[RPBE] Al diffusion along the coincidence interface of Cu(001) with TiN(001), matched at 13:9 surface cells, rotated by 33.7°, TiN strained by 1.5% and 1.5% (remark: the same calculation in r2SCAN missed its lab check; an idealized interface): relative stability of substitutional Al (energy above the lowest-energy Al state there) = 0.00 eV, energy of substitutional Al paired with an Cu-site vacancy, relative to the lowest-energy Al state there = 0.40 eV, Al interstitial(cy) energy relative to the Al ground-state configuration there = 0.29 eV
[r²SCAN] amorphous Ga2O3 (a-Ga2O3), Ga atom (neighbours O at 1.77, 1.87, 1.88 and 1.89 Å; nearest metal Ga at 2.79 Å; 7.16 Å from the defect) at an O vacancy holding one H (charge 0; as H on metal; the missing O was bonded to 3 Ga; nearest metals Ga at 2.0 Å, Ga at 2.1 Å, Ga at 2.1 Å, Ga at 3.0 Å and Ga at 3.2 Å) (remark: a learned potential made the glass; this form is never the stable one in HSE06): local s spin magnetization inside the PAW sphere = 0.002 electrons, p-orbital spin population in the atom's PAW sphere = 0.002 electrons, d-orbital spin population in the atom's PAW sphere = 0.001 electrons
[r²SCAN] amorphous In-Ga oxide (In:Ga = 3:1), O atom (bonded to 2 In and 1 Ga; 3.39 Å from the defect) at interstitial H (charge +1; as a hydroxyl; nearest metals In at 2.7 Å, In at 2.7 Å, In at 2.8 Å, Ga at 3.1 Å and In at 3.5 Å) (remark: not checked against measurements; a learned potential made the glass; without the cell's charged background, about 0.2 eV higher per unit of positive charge; with the core hole its sign may differ): initial-state ΔBE(O 1s) vs. the O mean in the defect-free film = -0.05 eV, initial-state contribution to the O 1s binding energy shift, referenced to the same atom with no defect present = 0.02 eV
[rev-vdW-DF2] fully OH-covered Si-face 4H-SiC(0001) surface (one OH on each surface Si), band of the O-H stretch of hydrogen-bonded OH bonded to Si (the 2nd highest in wavenumber of 3 such; one mode per cell) at the reacting site after the step O-H* + Hf(NMe2)4 → O-Hf(NMe2)3* + HNMe2, computational cell 1.0 nm² in area (remark: not checked against measurements; an idealized termination; the product may have lower forms): infrared intensity per cell for polarization perpendicular to the surface = 190 km/mol
[LDA] wurtzite GaN with P on 8.33% of the anion sites, stress-free, Ga48P4N44 cell (remark: not checked against measurements): lattice parameter a = 3.207 Å, lattice constant c = 5.229 Å
[PBEsol ΔSCF on r²SCAN+rVV10 geometries] bare AlN(10-10), surface Al atom (bonded to 3 N, and to N of the adsorbate; 0.1 Å above the adsorbate-free surface's top heavy atom) beside intact adsorbed SiH3(NMe2), coverage 1.08 per nm² (remark: its lab check passed, but had no case like this; its calibration, in a metal, may not carry over; at best metastable, as a reacted form is lower): Al 2p3/2 BE (vs. E_vac of the adsorbate-free surface, one-point calibration to experiment) = 77.85 eV
[PBEsol] OH-terminated α-cristobalite SiO2(101) with 4.9 single Si-OH groups per nm², band of the antisymmetric C-H stretch of CH3 bonded to N (the higher in wavenumber of 2 such; 5 modes per cell) at the reacting site after the step Mg-O-H* + Hf(NMe2)4 → Mg-O-Hf(NMe2)3* + HNMe2 (earlier: MgCp2 binds at O-H and loses Cp as CpH, then H2O replaces the grafted group's Cp with OH, releasing CpH), computational cell 1.6 nm² in area (remark: not checked against measurements; the product may have lower forms): infrared intensity per cell for polarization perpendicular to the surface = 17 km/mol
[optB88-vdW//rev-vdW-DF2] loss of one Br atom from adsorbed MoO2Br2 to the surface, forming MoO2Br* and Br*, on Si-terminated Mo5Si3(110) (remark: the same calculation in rev-vdW-DF2 missed its lab check; the barrier may be too low, as DFT didn't follow the whole path; it probably has a faster way to split): ETS − EIS, with the adsorbed reactant as initial state = 0.42 eV, transition-state level on the energy profile, with the gas-phase reactant as zero = -2.43 eV
[ωB97M-V/C-PCM//B3LYP-D4] H3PO4 attack on a SiF3-NHCH3 cluster representing SiCN with Si–N bond rupture in aqueous medium, extra explicit waters: 3, etchant: 1 M, mechanism: associative (remark: this method missed its lab check): free energy of the adduct INT4 relative to the isolated reactants at 25 °C = -60.9 kJ/mol, Gibbs energy change from the separated reactants to the fifth transition state (Si–N bond rupture) at 25 °C = 1.3 kJ/mol, Gibbs free energy change from the separated reactants to the product complex at 25 °C = -94.7 kJ/mol
[r²SCAN] hexagonal La2O3 in P-3m1, F on O's site next to N on O's site, charge -2, on the O site with 6 La at 2.73 Å and the O site with 4 La at 2.37 to 2.45 Å (remark: such values missed their lab check, which had only other elements): defect-induced change in the 3d binding energy of one lanthanum atom 2.1 Å from the center of the defect (initial-state model, relative to the perfect crystal) = -0.67 eV, defect-induced change in the 3d binding energy of one lanthanum atom 2.2 Å from the center of the defect (initial-state model, relative to the perfect crystal) = -0.59 eV, defect-induced change in the 3d binding energy of one lanthanum atom 2.8 Å from the center of the defect (initial-state model, relative to the perfect crystal) = -0.05 eV, defect-induced change in the 3d binding energy of one lanthanum atom 3.4 Å from the center of the defect (initial-state model, relative to the perfect crystal) = -0.15 eV, defect-induced change in the 3d binding energy of one lanthanum atom 3.5 Å from the center of the defect (initial-state model, relative to the perfect crystal) = -0.53 eV, defect-induced change in the 3d binding energy of one lanthanum atom 3.7 Å from the center of the defect (initial-state model, relative to the perfect crystal) = -0.45 eV
[r²SCAN ΔSCF on r²SCAN+rVV10 geometries] clean m-HfO2(-111), O atom (bonded to C, and to Hf of the surface; O-C 1.29 Å, O-surface Hf 2.13 Å) of intact adsorbed CoCp(CO)2, areal coverage of 0.76 per square nanometer (remark: not checked against measurements): core-level O 1s binding-energy shift (relative to O bonded to C in gaseous CoCp(CO)2) = -2.77 eV, initial-state part of the O 1s shift (relative to O bonded to C in gaseous CoCp(CO)2) = -1.38 eV, final-state (screening) part of the O 1s shift (relative to O bonded to C in gaseous CoCp(CO)2) = -1.39 eV
[PBEsol on HSE06 geometries] zinc-blende InP in F-43m, (P(In)–Mg(In)) defect complex, charge 0, spin 1/2, about C1 symmetry, nucleus: P with 3 P at 2.23 to 2.27 Å, part of the defect, 2.64 Å from the atom with the most spin: atomic spin population (Voronoi partitioning) = 0.157 electrons
[rev-vdW-DF2] (CH3)3CN-precovered Mo(110) (2.9 (CH3)3CN per nm²) with adsorbed CH2CH2OH, slab area 1.75 × 10⁻¹⁴ cm² per cell (remark: this method missed its lab check on clean surfaces; the clean surface was searched harder than the layer; the clean surface's cell may differ in width): change in adsorption energy relative to the clean surface (positive = weaker binding) = 0.60 eV
[ωB97X-D3(BJ)] ligand redistribution TaF5(g) + In(CH3)3(g) → Ta(CH3)F4(g) + In(CH3)2F(g): reaction entropy ΔSr (298 K, 1 bar) = 7.1 J/(mol K), ΔZPE_rxn = 0.9 kJ/mol
[r²SCAN] Ga vacancy near the HfO2/GaAs(110) interface, 5.0 Å into GaAs from interface 2, lower (110) face of GaAs against HfO2, site bonded to 4 As (remark: one site in one model; a broken-symmetry spin state; the same calculation in HSE06 missed its lab check): U_eff (q = -2) = 0.35 eV
[r²SCAN+rVV10] initially bare Si(100), with buckled dimers (p(2×2)), after adsorbing 1.7 I per nm², 1.18 nm² cell (remark: this method missed its lab check on level shifts): highest occupied state of the slab's upper half relative to the vacuum level = -5.47 eV, lowest empty level of the top half of the slab, measured from vacuum = -4.92 eV
[rev-vdW-DF2] surface step NH3* + O* → NH2* + OH* on an Ir(111) slab carrying 9.7 preadsorbed O atoms per nm², slab area 1.03 × 10⁻¹⁴ cm² per cell (remark: this method missed its lab check on clean surfaces' barriers; the layer rearranges into a higher form than its reference, and a lower one may exist; the search may have missed a lower arrangement of the layer): barrier height from the separately adsorbed reactants = 0.70 eV, activation energy of the reverse reaction from the separately adsorbed products = 0.08 eV, change in apparent activation energy relative to the clean surface, both measured from the gas phase = 0.95 eV
[ωB97M-V/SMD//B3LYP-D4] the aqueous cleavage of the Si-O bond of Si(OSiH3)F2-OSiH3 (a cluster model of SiO2) by acid hydrolysis with H3O⁺, 4 further explicit waters, etchant at 1 mol/L, associative path (remark: this method missed its lab check; the change with temperature is unreliable; probably too high, as the hydronium must stay beside the bond): Gibbs free energy barrier at 80 °C (largest rise from the reactants or any preceding minimum) = 76.6 kJ/mol, log10(k_Eyring/s⁻¹) per bond at 80 °C with 1 mol/L etchant = 1.5, Gibbs free energy barrier at 160 °C (largest rise from the reactants or any preceding minimum) = 93.2 kJ/mol, log10(k_Eyring/s⁻¹) per bond at 160 °C with 1 mol/L etchant = 1.7
[harmonic transition-state theory on RPBE//rev-vdW-DF2] reaction SiHCl3* → SiHCl2* + Cl* on Si-terminated MnP-type RhSi(011) (axes b < a < c) precovered with 3.8 CH2CHCH2 per nm², slab area 1.58 × 10⁻¹⁴ cm² per cell (remark: the layer has a lower arrangement that the search missed; the layer rearranges into a higher form than its reference, and a lower one may exist; the saddle is mainly another motion than the bond's breaking; may be too fast, as any rise to the separated fragments isn't counted; further bonds break past the saddle): log10 of the rate constant of the forward reaction in s⁻¹ at 200 °C = 2.2, log10 of the rate constant of the forward reaction in s⁻¹ at 300 °C = 3.9, log10 of the rate constant of the forward reaction in s⁻¹ at 400 °C = 5.1
[PBEsol + non-self-consistent spin-orbit coupling on rescaled r²SCAN geometries] NbP in I41md, free-standing 0.66 nm thick (112) film, 6 atomic layers, unlike faces with the top one Nb-terminated, with 3.4 F atoms/nm² adsorbed in an ordered layer on the top face, 300 K, current along [1-10] (remark: not checked against measurements; functionals differ widely on its moments): ballistic conductance normalised to width = 2.86 G₀/nm, ballistic conductance per unit area = 0.340 ×10¹⁵ S/m², ratio of ballistic conductance per cross-sectional area to that of the bulk = 5.27, electrical conductivity normalized to the bulk value for the same constant relaxation time = 2.06, G_bal/G_bal,clean along the same crystal direction = 0.625
[rev-vdW-DF2] β-phase Si3N4 (0001) surface with areal densities of 6.0 NH2/nm² and 6.0 NH/nm², band of the twist of NH2 bonded to Hf and Si (mixed with the rock of NH2 bonded to Hf and Si; the lower in wavenumber of 2 such; one mode per cell) at the reacting site before the step N-HfCl(NH2)2* + NH3 → N-Hf(NH2)3* + HCl (earlier: HfCl4 binds at N-H and loses Cl as HCl, then NH3 replaces the grafted group's Cl with NH2, releasing HCl (twice)), computational cell 1.5 nm² in area (remark: not checked against measurements): infrared intensity per cell for polarization perpendicular to the surface = 0.0 km/mol
[r²SCAN with semicore states] a-GaZnO (Ga:Zn = 1:1), O atom (bonded to 1 Ga and 3 Zn at 1.88 to 2.16 Å), non-defective cell, melt-quench realization 7 (remark: such values missed their lab check; a learned potential made the glass): electric quadrupole coupling constant C_Q of the O-17 nucleus = -1.87 MHz
[r²SCAN+rVV10//rev-vdW-DF2] the reaction Ru(cymene)(tmm)* + O* → Ru(tmm)* + cyclo[C(CH(CH3)2)CH(O)CHC(CH3)CHCH]* on Ru(0001) precovered with 7.5 O per nm², 1.59 nm² cell, cymene: p-cymene, tmm: trimethylenemethane (remark: the same calculation in rev-vdW-DF2 missed its lab check on clean surfaces' barriers; the clean surface's value is doubtful; only an estimate, as no saddle converged; the clean surface's cell may differ in width; it binds differently on the clean surface): change in apparent activation energy relative to the clean surface, both measured from the gas phase = 1.15 eV
[PBEsol] isolated Ta adatom at a close-packed step edge of Cu(100) (remark: the same calculation in r2SCAN+rVV10 missed its lab check on barriers; the adatom is metastable, as it's lower once it enters or rearranges the surface; functionals disagree on its spin): Ea for hopping along the step foot = 0.447 eV, interlayer hopping barrier Ea, upper step edge → lower terrace = 1.664 eV, activation energy for step descent via the exchange mechanism, starting at the upper edge = 0.234 eV
[r²SCAN+rVV10] perovskite SrHfO3 with 2 Gd for Sr and 1 Sr vacancy in 8 formula units, lowest arrangement found, stress-free, space group Pm, pseudocubic axes a ≤ b ≤ c (remark: this method missed its lab check): soft phonon frequency for polarization along a = 85 1/cm, frequency of the b-polarised soft phonon = 206 1/cm, soft-mode frequency along the c axis = 266 1/cm, Δε_soft/ε_ion along a = 0.19, soft-mode dielectric strength normalised to the sum over all polar phonons (E ∥ b) = 0.21, soft-mode fraction of the ionic dielectric constant along c = 0.21
[r²SCAN+rVV10//rev-vdW-DF2] SiH2I* on NbSi2(10-12) (Si-terminated) with 6.5 Br per nm² pre-adsorbed, slab area 1.53 × 10⁻¹⁴ cm² per cell (remark: the same calculation in rev-vdW-DF2 missed its lab check on clean surfaces; the surface itself rearranges; the layer rearranges into a higher form than its reference, and a lower one may exist; a bond is so stretched that an adsorbate may be little more than its pieces; the clean surface was searched harder than the layer): change in adsorption energy relative to the clean surface (positive = weaker binding) = 1.51 eV
[transition-state theory on RPBE with PBEsol's prefactor] a single Hf adatom at a B step (with a triangular microfacet) of Pt(111) (remark: the same calculation in r2SCAN+rVV10 missed its lab check on barriers; a lower route may have been missed; the adatom is metastable, as it's lower once it enters or rearranges the surface): Γ_hop per path on the terrace at 25 °C = 3.2e+09 s⁻¹, Γ_hop per path on the terrace at 100 °C = 1.2e+10 s⁻¹, Γ_hop per path on the terrace at 250 °C = 5.3e+10 s⁻¹
[HSE06] monoclinic ZrO2 in P21/c, (N(O)–Al(Zr)) defect complex, q = +3, S = 1/2, 3-fold coordinated O site with a mean Zr–O distance of 2.09 Å, approximate C1 symmetry: net spin magnetization summed over all Al sites = 0.01 electrons, net spin magnetization summed over all N sites = 0.56 electrons, net spin magnetization summed over all O sites = 0.39 electrons, net spin magnetization summed over all Zr sites = 0.04 electrons
[harmonic transition-state theory on rev-vdW-DF2] the reaction SiH2F2* → SiH2F* + F* on Si-terminated HfSi(210) (axes b < c < a) (remark: this method missed its lab check on barriers; no saddle, as the path falls straight to the products): log10 of the rate constant of the forward reaction in s⁻¹ at 200 °C = 10.4, log10 of the rate constant of the forward reaction in s⁻¹ at 300 °C = 10.8, log10 of the rate constant of the forward reaction in s⁻¹ at 400 °C = 11.1, log10(k_rev/s⁻¹) at 300 °C, per site at unit coverages = 9.7, log10 γ at 300 °C, γ = reaction probability per gas-surface collision = 0.0
[a mean-field microkinetic model on RPBE//rev-vdW-DF2 (worse than guessing on published processes)] thermal ALD of TiSi2 from TiF4 first, then SiCl4, then H2, on an Si-terminated C49-TiSi2(021) surface with a < c < b, doses: 10 Pa for 2 s then 100 Pa for 10 s then 100 Pa for 10 s, with 5 s purges (remark: this model missed its lab check; some by-products' volatility is assumed; no growth of TiSi2; that may be false, as this functional puts deposition too far uphill): net Si atom uptake per ALD cycle at 100 °C = 0.00 atoms/nm², net Ti atom uptake per ALD cycle at 100 °C = 0.00 atoms/nm², net Si atom uptake per ALD cycle at 200 °C = 0.00 atoms/nm², net Ti atom uptake per ALD cycle at 200 °C = 0.00 atoms/nm², net Si atom uptake per ALD cycle at 300 °C = 0.00 atoms/nm², net Ti atom uptake per ALD cycle at 300 °C = 0.00 atoms/nm²
[PBEsol on HSE06 geometries] Hf0.5Zr0.5O2/SiO2 on Si(001), interstitial H (charge -1; 1.6 Å into the amorphous Hf0.5Zr0.5O2 from the SiO2/Hf0.5Zr0.5O2 interface nearest the channel's lower face; nearest its centre are H at 0.0 Å, Hf at 1.8 Å and O at 2.4 Å) in a stack (remark: atoms' shifts narrowly missed their lab check; one small model of the interface; includes a wider rearrangement of the stack): Hf 4f ΔBE due to the defect (initial state, single atom, r = 3.5 Å from the defect centre) = -0.01 eV, Zr 3d ΔBE due to the defect (initial state, single atom, r = 3.6 Å from the defect centre) = -0.12 eV, initial-state ΔBE(O 1s) due to the defect (single atom, lower ΔBE of 2 site types 3.6 Å from defect center) = -0.08 eV, defect-induced ΔEB(O 1s) (initial state, one atom 3.6 Å from the defect center, higher of 2 distinct values there) = 0.07 eV
[rev-vdW-DF2 on r²SCAN+rVV10 geometries] single P atom on free-standing 1H-WS2 (monolayer), two S vacancies, one per face, at the shortest possible distance (remark: r2SCAN+rVV10 missed the one such barrier measured; bonds of the sheet break open; partly strain, at r2SCAN+rVV10's lattice constant): saddle-point energy for passage through the sheet relative to the isolated atom = -1.96 eV, energy at the transition state for passing through, with respect to adsorption on the pristine sheet = -1.20 eV